With AM05, we obtain for BaRhInSn (R3m) an energy of formation of -0.45 eV/atom.

Calculations on Hf3VP4 (P3m1) with PBEsol (remark: doubtful) yield a largest spin moment on one atom of 0.134 μB.

With r2SCAN, we obtain for SrZnP (C2/m) a lowest optical phonon at the zone centre (negative if imaginary) of 98.62 cm⁻¹.

Calculations on MgY2SnO6 (R-3) with DD-RSH-CAM yield a theoretical smallest direct gap of 7.326 eV.

With DD-r2SCANH, we obtain for RbGaC2O6 (R-3) (on the lattice of RbAlC2O6) a theoretical smallest direct gap of 9.350 eV.

Calculations on BeZnGe2As4 (I-4) (-0.5% uniaxial strain along [110]) with SevenNet-l3i5+D3(BJ) (machine-learned potential) (remark: without LO-TO splitting) yield a top optical phonon of 519 cm-1.

Calculations on Mg5CdZn2O8 (P4/mmm) (at 5 GPa) with PBEsol yield a volume of 9.8 Å³/atom.

Calculations on CrB-type YGe (+3.6% shear strain between [010] and [100]) with SevenNet-0 (machine-learned potential) (remark: without LO-TO splitting) yield a top optical phonon of 155 cm-1.

With PBEsol, we obtain for Zr5VNb6 (Imm2) a density of states within about 0.4 eV of the Fermi level of 1.493 states/eV per atom and an energy of mixing from VNb and ZrNb in the Fd-3m structure of 11.2 meV/atom.

Calculations on HfTiC2 (Pmmn) with r2SCAN yield a density of states within about 0.2 eV of the Fermi level of 0.129 states/eV per atom.

With PBEsol, we obtain for NbIrSn (F-43m) a mean electron mass of 0.22 m_e.

With SG4, we obtain for LaNi4Ge (Cmmm) a density of states within about 0.2 eV of the Fermi level of 0.659 states/eV per atom.

Calculations on Pd3In (Pm-3m) (-1.6% uniaxial strain along [110]) with SevenNet-0 (machine-learned potential) yield an energy relative to the unstrained cell of 1.540 meV/atom and a uniaxial stress, positive in tension of -1.957 GPa.

Calculations on SrMgRh2N2 (P4/mmm) with PET-OMAD-S (machine-learned potential) yield a lowest optical phonon at the zone centre (negative if imaginary) of -50.27 cm⁻¹.

Calculations on LiNbO3-type zinc tin trioxide (+2.25% uniaxial strain along [0001]) with PBEsol yield a theoretical band gap of 1.15 eV. When unstrained ZnSnO3 (R3c) is measured, the band gap is 3.4 eV.

With SG4, we obtain for V2MoRu (Fm-3m) (remark: doubtful) a mean Fermi velocity of 3.173 10⁵ m/s.

Calculations on In4SbP3 (P-43m) with PBEsol yield a longitudinal speed of sound in a polycrystal of 4.307 km/s, a transverse speed of sound in a polycrystal of 2.304 km/s and an elastic Debye temperature of 253.7 K.

With LDA, we obtain for Sc2Fe3Ir (R-3m) a net moment of 0.74 μB/atom.

With PET-OMAD-S (machine-learned potential), we obtain for HfSn2PtS8 (C2/m) a lowest optical phonon at the zone centre (negative if imaginary) of -42.78 cm⁻¹.

Calculations on MnCo2Pb (Fm-3m) with HSE06 (remark: doubtful) yield a volume of 16.5 Å³/atom.

With SG4, we obtain for niobium metal (Im-3m) (+2% biaxial strain in the (001) plane, other dimensions held) a resistivity times mean free path, ρλ (in the basal plane) of 4.020 10⁻¹⁶ Ω m², a resistivity times mean free path, ρλ (along c) of 3.904 10⁻¹⁶ Ω m², an energy relative to the unstrained cell of 15.14 meV/atom and a mean in-plane stress, positive in tension of 7.274 GPa.

With r2SCAN, we obtain for Heusler Ni2CuSb a lowest optical phonon at the zone centre (negative if imaginary) of 153.9 cm⁻¹.

Calculations on BaSI (Immm) with PBEsol yield a volume of 37.6 Å³/atom.

Calculations on Sc4S (R-3m) with PBEsol yield an energy of formation of -0.74 eV/atom.

Calculations on SbAsN6 (R3) (+0.5% uniaxial strain along [11-20]) with PBEsol yield an energy relative to the unstrained cell of 0.071 meV/atom and a uniaxial stress, positive in tension of 0.388 GPa.

With r2SCAN, we obtain for Ti2WAl (Fm-3m) a volume of 15.9 Å³/atom.

With r2SCAN, we obtain for Mg2ScWS3O3 (P1) (remark: doubtful: a missing or small moment may come from starting with too little spin, or none) a density of states within about 0.2 eV of the Fermi level of 0.320 states/eV per atom.

With PBEsol, we obtain for TiSi3C4 (Amm2) (-2% biaxial strain in the (001) plane) a theoretical band gap of 1.28 eV.

With PET-OMAD-S+D3(BJ) (machine-learned potential), we obtain for CaCdAg4S4 (C2/m) a volume of 18.7 Å³/atom.

Calculations on RbGdIn2I6 (R3) with HSE06 yield a hole mass (harmonic mean over directions) of 0.826 m_e, a shear modulus (Hill average) of 2.29 GPa, a Young's modulus (Hill average) of 6.35 GPa, an elastic constant C11 of 13.52 GPa, an elastic constant C12 of 10.53 GPa and an elastic constant C13 of 7.36 GPa.

With SCAN+rVV10, we obtain for MgTl2SiSe4 (I-42m) a mean electron mass of 0.30 m_e.

With r2SCAN, we obtain for RbCsSc2Se4 (P-6m2) a volume of 28.4 Å³/atom.